Computed values

copper neptunium ruthenium oxide (Cu2NpRuO8) [Cmmm, #65]
functional: r2SCAN+U
site moments (Np): 0.95 μB

sodium indium protactinium bromide (NaInPaBr6) [P-31c, #163]
functional: r2SCAN+rVV10
site moments (Pa): 0.97 μB

Li3Ni5OF11 [P1]
functional: r2SCAN+U
site moments (O): 0.06 μB

PbMnPuO5 [C2/c]
functional: r2SCAN+U
site moments (Mn): 3.86 μB
site moments (Pu): 2.28 μB